DFT results

Crystal  Case  Theory  Remark  Result
amorphous Si3N4 with 4.3 NH2 and 4.3 NH per nm²  reaction N-H* + MoO2Cl2 → N-MoO2Cl* + HCl at a full inhibitor layer of CF3COOH (bound by CF3COOH + NH2* → C2O2F3* + NH3; 3.4 per nm²), 1.16 nm² cell  rev-vdW-DF2//r2SCAN+rVV10  not checked against measurements; its edge-sharing tetrahedra may be unusually reactive; one patch of a glass that a learned potential made; the slab has a lower form  transition-state energy referenced to the reactants at infinite separation 0.76 eV; activation energy Ea referenced to the adsorbed state 1.30 eV; ΔE_rxn (separated reactants → adsorbed products) 0.48 eV; ΔEr for non-interacting reactants going to non-interacting products 0.30 eV
a-Zn2SiO4  reaction Zn-O + H2O → Zn-OH + H-O of one molecule with one Zn-O bond, at one 1.96 Å bond picked as typical, with the attacked Zn bonded to 4 O, and the leaving O to 1 Si and 2 Zn at angles of 113° and 121° to the bond  r2SCAN on r2SCAN+rVV10 geometries  barely checked against measurements; a learned potential made the glass; other bonds change too; probably about 0.2 eV too low, to judge by coupled cluster on molecules; the search is unsure in glasses with a metal  TS energy (relative to the isolated molecule and bare glass) 0.94 eV; reaction barrier measured from the molecule's most stable state beside the bond 1.09 eV
a-SiO2 slab with 4.1 surface OH per nm²  reaction O-H* + AlMe2(OiPr) → O-AlMe(OiPr)* + CH4 (AlMe2(OiPr) = isopropoxodimethylaluminium) at a full inhibitor layer of (dimethylamino)trimethylsilane (bound by SiMe3(NMe2) + H* → SiC3H9* + C2H7N; 2.8 per nm²), less one molecule per cell,, 1.45 nm² cell  rev-vdW-DF2//r2SCAN+rVV10  not checked against measurements; an unconfirmed saddle; one patch of a glass that a learned potential made; the slab has a lower form  transition-state energy referenced to the reactants at infinite separation -0.25 eV; activation energy Ea referenced to the adsorbed state 0.66 eV; TS energy on the inhibited surface relative to that on the uninhibited surface, each at its best site 0.77 eV
hydroxylated monoclinic ZrO2(-111), with 4.5 bridging OH per nm²  reaction O-H* + HfCpCl3 → O-HfCl3* + CpH (HfCpCl3 = trichloro(cyclopentadienyl)hafnium), 1.33 nm² cell  HSE06-D3(BJ)//r2SCAN+rVV10  r2SCAN+rVV10 missed its lab check on barriers; a higher saddle may lie on the way  transition-state energy referenced to the reactants at infinite separation -2.18 eV
clean (110) facet of W  reaction Mo(CO)6 → Mo(CO)5* + CO* at a full inhibitor layer of octylphosphonic acid (bound by OctPO3H2 → PC8H18O3* + ½ H2; 5.4 per nm²), 1.48 nm² cell  optB88-vdW//r2SCAN+rVV10  not checked against measurements; from a constrained structure, not a true saddle; the inhibitors move aside, over an unknown barrier  transition-state energy referenced to the reactants at infinite separation 8.90 eV; activation energy Ea referenced to the adsorbed state 9.61 eV; TS energy on the inhibited surface relative to that on the uninhibited surface, each at its best site 13.40 eV
bare Ru(0001)  reaction [C5H8N]* + Ru(EtCp)2 → EtCp* + [C5H8N]Ru(EtCp)* (Ru(EtCp)2 = bis(ethylcyclopentadienyl)ruthenium) at a full inhibitor layer of pentanenitrile (bound by BuCN → C5H8N* + ½ H2; 2.5 per nm²), 1.57 nm² cell  optB88-vdW//r2SCAN+rVV10  not checked against measurements; from a constrained structure, not a true saddle  transition-state energy referenced to the reactants at infinite separation 3.10 eV; activation energy Ea referenced to the adsorbed state 4.16 eV
bare Cu(111)  reaction Ta(NMe2)5 → C10H29N5Ta* + H* (by C-H scission; Ta(NMe2)5 = pentakis(dimethylamido)tantalum) at a full inhibitor layer of butanethiol (bound by BuSH → C4H9S* + ½ H2; 6.1 per nm²), 1.48 nm² cell  rev-vdW-DF2//r2SCAN+rVV10  not checked against measurements; a surface atom is drawn up, over an unknown barrier; from a constrained structure, not a true saddle  transition-state energy referenced to the reactants at infinite separation 4.81 eV; activation energy Ea referenced to the adsorbed state 5.28 eV; TS energy on the inhibited surface relative to that on the uninhibited surface, each at its best site 5.14 eV
amorphous Al2O3 with 7.2 OH per nm²  reaction InMe3 → InMe2* + Me* (InMe3 = trimethylindium), 1.11 nm² cell  ωB97M-V//r2SCAN+rVV10  r2SCAN+rVV10 missed its lab check on barriers; one patch of a glass that a learned potential made; the slab has a lower form  transition-state energy referenced to the reactants at infinite separation -0.93 eV
hydrogenated amorphous silicon carbonitride (SiCN:H) with 39% H (modelled as Si36N22C28H54)  reaction Si-C + H2 → Si-H + H-C of one molecule with one Si-C bond, at one 1.92 Å bond picked for a low transition state, with the attacked Si bonded to 2 N and 2 C, and the leaving C to 1 H and 3 Si at angles of 93°, 102° and 146° to the bond  r2SCAN on r2SCAN+rVV10 geometries  barely checked against measurements; the glass is a bond-switching model; other bonds change too; probably about 0.2 eV too low, to judge by coupled cluster on molecules  TS energy (relative to the isolated molecule and bare glass) 1.84 eV; reaction barrier measured from the molecule's most stable state beside the bond 1.87 eV
a-HfO2 slab with 6.7 surface OH per nm²  reaction O-H* + HfCp(NMe2)3 → O-Hf(C5H5)(NMe2)2* + HNMe2 (HfCp(NMe2)3 = (cyclopentadienyl)tris(dimethylamido)hafnium) at a full inhibitor layer of butanethiol (bound by BuSH + OH* → C4H9S* + H2O; 3.3 per nm²), less one molecule per cell,, 1.19 nm² cell  r2SCAN+rVV10  not checked against measurements; an unconfirmed saddle; one patch of a glass that a learned potential made  transition-state energy referenced to the reactants at infinite separation -0.68 eV; activation energy Ea referenced to the adsorbed state 0.10 eV; TS energy on the inhibited surface relative to that on the uninhibited surface, each at its best site 1.05 eV
a-Na2Si2O5  reaction Si-O + H2O → Si-OH + H-O of one molecule with one Si-O bond, at one 1.63 Å bond picked as typical, with the attacked Si bonded to 4 O, and the leaving O to 2 Si and 1 Na at angles of 117° and 122° to the bond  rev-vdW-DF2 on r2SCAN+rVV10 geometries  barely checked against measurements; a learned potential made the glass; other bonds change too; probably about 0.2 eV too low, to judge by coupled cluster on molecules; the search is unsure in glasses with a metal; the highest of 2 saddles; a higher saddle may lie on the way  TS energy (relative to the isolated molecule and bare glass) 1.28 eV
Cu2O(100) with a bridging OH density of 5.6 nm⁻², as a model of the native oxide on Cu  reaction C6H11O* + H2O → C6H12O + OH* at a full inhibitor layer of 3-hexyne (bound by hexyne + H* → C6H11*; 2.8 per nm²), 1.43 nm² cell  optB88-vdW//r2SCAN+rVV10  r2SCAN+rVV10 missed its lab check on layers' densities and losses; the reference surface relaxed to a lower form  transition-state energy referenced to the reactants at infinite separation 0.38 eV; ΔE_rxn (separated reactants → adsorbed products) 0.20 eV; ΔEr for non-interacting reactants going to non-interacting products 0.50 eV; energy of desorption of the volatile product 0.30 eV
clean TiN(100) surface  reaction MoO2Br2 → MoO2Br2* (between the inhibitors) at a full inhibitor layer of aniline (bound by aniline → C6H6N* + ½ H2; 4.5 per nm²), 1.78 nm² cell  rev-vdW-DF2//r2SCAN+rVV10  not checked against measurements; the top may be a constrained point on the way into the layer  transition-state energy referenced to the reactants at infinite separation 0.62 eV
a-SiOₓ (x = 1.75, Si40O70 model)  reaction Si-O + NH3 → Si-NH2 + H-O of one molecule with one Si-O bond, at one 1.63 Å bond picked for a low transition state, with the attacked Si bonded to 4 O, and the leaving O to 2 Si at an angle of 140° to the bond  r2SCAN+rVV10  barely checked against measurements; the glass is a bond-switching model; probably about 0.2 eV too low, to judge by coupled cluster on molecules  TS energy (relative to the isolated molecule and bare glass) 0.42 eV; reaction barrier measured from the molecule's most stable state beside the bond 1.04 eV
clean (110) facet of Mo  reaction MoO2Cl2 → MoO2Cl* + Cl* at a full inhibitor layer of acetylacetone (enol) (bound by Hacac → C5H7O2* + ½ H2; 3.3 per nm²), less one molecule per cell,, 1.54 nm² cell  optB88-vdW//r2SCAN+rVV10  not checked against measurements; from a constrained structure, not a true saddle; its electronic state is in doubt  transition-state energy referenced to the reactants at infinite separation -2.26 eV; activation energy Ea referenced to the adsorbed state 0.67 eV
bare C54-TiSi2(001)  reaction Hf(NMe2)4 → Hf(NMe2)3* + NMe2* (Hf(NMe2)4 = tetrakis(dimethylamido)hafnium) at a full inhibitor layer of aniline (bound by aniline → C6H6N* + H*; 4.5 per nm²), less one molecule per cell,, 1.57 nm² cell  optB88-vdW//r2SCAN+rVV10  not checked against measurements; other bonds change too; the slab has a lower form  transition-state energy referenced to the reactants at infinite separation 0.59 eV; activation energy Ea referenced to the adsorbed state 1.79 eV; TS energy on the inhibited surface relative to that on the uninhibited surface, each at its best site 3.29 eV; ΔE_rxn (separated reactants → adsorbed products) -0.24 eV
native oxide of molybdenum, modeled as amorphous MoO3 with 4.1 OH per nm²  reaction Ru(dmbd)(CO)3 → Ru(dmbd)(CO)2* + CO (Ru(dmbd)(CO)3 = tricarbonyl(2,3-dimethylbutadiene)ruthenium), 1.46 nm² cell  HSE06-D3(BJ)//r2SCAN+rVV10  r2SCAN+rVV10 missed its lab check on barriers; an approximate top, which may be no true saddle; its electronic state is in doubt; one patch of a glass that a learned potential made  transition-state energy referenced to the reactants at infinite separation 0.28 eV
amorphous Si42C10O64 cell representing H-free SiOC with 9 at.% C  reaction Si-O + H2 → Si-H + H-O of one molecule with one Si-O bond, at one 1.61 Å bond picked as typical, with the attacked Si bonded to 4 O, and the leaving O to 2 Si at an angle of 129° to the bond  r2SCAN+rVV10  barely checked against measurements; the glass is a bond-switching model; probably about 0.2 eV too low, to judge by coupled cluster on molecules; the attacked bond doesn't fully break  TS energy (relative to the isolated molecule and bare glass) 2.60 eV; reaction barrier measured from the molecule's most stable state beside the bond 2.31 eV
borophosphosilicate glass (BPSG) with 3 B and 2 P atoms per 14 Si atoms (Si28B6P4O75 cell)  reaction B-O + HF → B-F + H-O of one molecule with one B-O bond, lowest found in a search over such bonds  r2SCAN on r2SCAN+rVV10 geometries  barely checked against measurements; the glass is a bond-switching model; probably about 0.2 eV too low, to judge by coupled cluster on molecules; the molecule may have easier ways to react; the attacked bond doesn't fully break  TS energy (relative to the isolated molecule and bare glass) 0.66 eV
FSG (SiOF) with 7 at.% F (modeled as Si36F8O68)  reaction Si-O + HCl → Si-Cl + H-O of one molecule with one Si-O bond, at one 1.62 Å bond picked for a low product, with the attacked Si bonded to 1 F and 3 O, and the leaving O to 2 Si at an angle of 135° to the bond  r2SCAN+rVV10  barely checked against measurements; the glass is a bond-switching model; probably about 0.2 eV too low, to judge by coupled cluster on molecules  TS energy (relative to the isolated molecule and bare glass) 1.14 eV; reaction barrier measured from the molecule's most stable state beside the bond 1.54 eV
amorphous SiOCN with 11% H (modelled as Si40O40N18C10H14)  reaction Si-N + HCl → Si-Cl + H-N of one molecule with one Si-N bond, mean over 3 typical bonds  rev-vdW-DF2 on r2SCAN+rVV10 geometries  barely checked against measurements; the glass is a bond-switching model; probably about 0.2 eV too low, to judge by coupled cluster on molecules; many such bonds gave no path; at some sites the attacked bond doesn't fully break  TS energy (relative to the isolated molecule and bare glass) 1.44 eV; reaction barrier measured from the molecule's most stable state beside the bond 1.40 eV
clean (111) facet of Pt  reaction [C2H3O2]* + HfCl4 → Cl* + [C2H3O2]HfCl3* at a full inhibitor layer of acetic acid (bound by AcOH → C2H3O2* + ½ H2; 7.2 per nm²), 1.67 nm² cell  r2SCAN+rVV10  not checked against measurements; an inhibitor lifts off the surface, over an unknown barrier; an unconfirmed saddle; includes a rearrangement of the surface  transition-state energy referenced to the reactants at infinite separation -0.55 eV
amorphous WO3 with 4.1 OH/nm² (model of the native oxide on W)  reaction Mo(C6H6)2 → Mo(C6H6)* + C6H6, 1.46 nm² cell  optB88-vdW//r2SCAN+rVV10  r2SCAN+rVV10 missed its lab check on barriers; a lower path may exist; a structure isn't fully relaxed; from a constrained structure, not a true saddle; may be too low, as electrons probably enter the slab's coarsely sampled conduction band; one patch of a glass that a learned potential made  transition-state energy referenced to the reactants at infinite separation -0.59 eV
hydroxylated rutile SnO2(110), with 4.7 terminal OH and 4.7 bridging OH per nm²  reaction O-H* + SiMe3(NMe2) → O-SiMe3* + HNMe2 (SiMe3(NMe2) = (dimethylamino)trimethylsilane), 1.29 nm² cell  r2SCAN+rVV10  this method missed its lab check on barriers; a lower path may exist; sensitive to the slab's thickness  transition-state energy referenced to the reactants at infinite separation -0.07 eV; max ΔE‡ from a minimum on the path 0.84 eV